Simulation summary

We ran HSE06 (relaxed in HSE06) on N_O in low-density a-InGaZnO<sub>4</sub> (4.75 g/cm³) (remark: a learned potential made the glass; not checked against measurements, and a related check on crystals missed) and found that its σ(ΔE<sub>rxn</sub>) over sites for filling V_O from ½N<sub>2</sub> (q = 0 → -1, E<sub>F</sub> = E<sub>C</sub>) is 0.63 eV. When chlorine substituting for oxygen in amorphous indium zinc oxide with In:Zn = 1:2 is calculated with r2SCAN meta-GGA (remark: a learned potential made the glass; not checked against measurements; the sites that gave a value needn't be typical), the σ(ΔE<sub>rxn</sub>) over sites for filling V_O from ½Cl<sub>2</sub> (q = 0 → +1, E<sub>F</sub> = E<sub>C</sub>) is 0.50 eV and the σ(ΔE<sub>rxn</sub>) over sites for filling V_O from ½Cl<sub>2</sub> (q = +2 → +1, E<sub>F</sub> = E<sub>C</sub>) is 0.66 eV.